Simulation summary

Cd4MgS5 (I-4, #82) | r2SCAN | computed band gap: 2.00 eV
MnGe2Se4 (P-1, #2) | r2SCAN+rVV10 | computed band gap: 0.47 eV
Te3SeO8 (P-1, #2) | HSE06 | computed band gap: 3.96 eV
Nb12Bi3YO36 (Cm, #8) | r2SCANh | computed band gap: 3.46 eV
V24Sr11BaO72 (Pm, #6) | HSE06 | computed band gap: 4.32 eV
Hg3Cd8RuTe12 (P1) | HSE06 | computed band gap: 0.17 eV
CdAgLaAs2 (P3m1, #156) | HSE06 | computed band gap: 1.04 eV
Nb8La3O24 (Pmm2, #25) | r2SCAN | computed band gap: 0.00 eV
Ir2TaTe2 (Pbam, #55) | r2SCAN+rVV10 | computed band gap: 0.00 eV
Pb2TeS (R-3m, #166), start: r²SCAN | GW (G0W0@r2SCAN) | computed band gap: 1.08 eV
BeMgSe2 (I-42d, #122) | G0W0 with spin-orbit coupling | computed band gap: 4.43 eV
TiSi2 (P6422) | r2SCAN | computed band gap: 0.00 eV; vs lab value: TiSi2 (face-centred orthorhombic, Fddd): band gap 0 eV (a metal, no gap)
lead sulphide (Pnma, #62), start: r²SCAN | GW (G0W0@r2SCAN) | computed band gap: 1.80 eV; vs lab value: PbS (phase not stated): band gap 0.41 eV (bulk value)
Pt3Cs2Se4 (Fmmm, #69) | HSE06 | computed band gap: 2.22 eV
zinc-blende GaAs (F-43m) | evGW0 | computed band gap: 1.45 eV; vs lab value: band gap 1.42 eV (cubic, direct)
RhNbGe (Pnma, #62) | r2SCAN | computed band gap: 0.00 eV
BiGa7(BF4)8 (I-42m) | HSE06 | computed band gap: 2.50 eV
AlGaCaSe4 (P4/nbm, #125) | DD-r2SCANH with spin-orbit coupling | computed band gap: 3.72 eV
CaSiO3 (C2/c) | r2SCAN | computed band gap: 5.53 eV
SnCaSe2 (R-3m, #166) | HSE06 | computed band gap: 1.46 eV
Mn4CsCl9 (I41/a, #88) | r2SCAN+U+rVV10 | computed band gap: 4.43 eV
KAlTe2 (I4/mcm) | r2SCAN | computed band gap: 2.15 eV
Nd2Ce2O7 (Fd-3m, #227) | HSE06 (remark: 4f levels left out) | computed band gap: 4.00 eV
InLuO3 (P63cm, #185) | r2SCANh | computed band gap: 3.16 eV